First-principles data

According to LAK on r2SCAN geometries, a Zn atom (bonded to 6 O; 2.59 Å from the defect) at interstitial H (charge +1; as a hydroxyl; nearest metals Ga at 2.6 Å, In at 2.6 Å, Zn at 2.6 Å, Zn at 2.9 Å and Ga at 3.2 Å) in non-crystalline InGaZnO<sub>4</sub> (remark: such values missed their lab check; a learned potential made the glass; includes a lasting rearrangement of the glass) has a ⁶⁷Zn NQCC (C_Q) of -14.5 MHz.